Calculated properties

| crystal | symmetry | case | functional | remark | result |
|---|---|---|---|---|---|
| VC | - | (001) film, about 8 Å thick, with Ti for the outermost V | rev-vdW-DF2 | - | density of states within about 0.2 eV of the Fermi energy 0.351 states/eV per atom |
| FeB-type YNi(010) slab | - | t_film = 6.1 Å | DFT-PBEsol | - | density of states within about 0.2 eV of the Fermi energy 0.658 states/eV per atom |
| PtNiSi₂(100) slab | Pmn2₁ | t_film = 7.0 Å | DFT-PBE | - | density of states within about 0.2 eV of the Fermi energy 0.439 states/eV per atom |
| AuAg(112̄0) slab | R3̄m | t_film = 4.4 Å | DFT-PBEsol | doubtful | density of states within about 0.2 eV of the Fermi energy 0.300 states/eV per atom |
| CuO (copper monoxide) | P6₃mc | (101̄0) slab, t_film = 10.6 Å | DFT-PBEsol | - | density of states within about 0.2 eV of the Fermi energy 1.068 states/eV per atom |
| TiTaSi4 | F222 | (110) surface, 8.3 Å film | DFT-PBE | - | density of states within about 0.2 eV of the Fermi energy 0.568 states/eV per atom |
| 2H-tantalum disulphide | - | two-dimensional structure, 3L | PBE+D3(BJ) | - | density of states within about 0.2 eV of the Fermi energy 0.735 states/eV per atom |
| HfSTe | P3m1 | - | PBE+D3(BJ) | - | density of states within about 0.2 eV of the Fermi energy 0.227 states/eV per atom; mean magnitude of the group velocity on the Fermi surface 3.904 10⁵ m/s |
| C49 titanium disilicide(100) slab | - | t_film = 3.5 Å | DFT (LDA) | - | density of states within about 0.2 eV of the Fermi energy 1.230 states/eV per atom |
| ZrSnTe4 | P2/m | sheet, 1 layer | PBE+D3(BJ) | - | density of states within about 0.2 eV of the Fermi energy 0.333 states/eV per atom |
| TiVS2 | - | (010) film, about 12 Å thick (on the ordered crystal's own axes) | LDA (VWN) | - | density of states within about 0.2 eV of the Fermi energy 0.660 states/eV per atom |
| L10 PdNi(110) slab | - | t_film = 11.3 Å | r2SCAN+rVV10 | - | density of states within about 0.2 eV of the Fermi energy 1.156 states/eV per atom; DOS spin polarization near EF -78.48 %; largest on-site spin moment 1.026 μB |
| Ta₂MoCN₂ | Amm2 | - | DFT-PBEsol | - | density of states within about 0.2 eV of the Fermi energy 0.181 states/eV per atom; Hill-averaged shear modulus GH 184.5 GPa; polycrystalline Young's modulus (Hill) 465.5 GPa; VRH Poisson's ratio 0.261; polycrystalline longitudinal elastic wave velocity vl 6.815 km/s; vt (polycrystal) 3.873 km/s |
| SrNi₂Ge₂ | I4/mmm | - | DFT-PBE | - | density of states within about 0.2 eV of the Fermi energy 0.638 states/eV per atom |
| HfTa2C3 | P-3m1 | (10-10) surface, 11.0 Å film | DFT-PBEsol | - | density of states within about 0.2 eV of the Fermi energy 0.285 states/eV per atom |
| MgAg₃(100) slab | I4/mmm | t_film = 8.1 Å | DFT-PBE | doubtful | density of states within about 0.2 eV of the Fermi energy 0.311 states/eV per atom |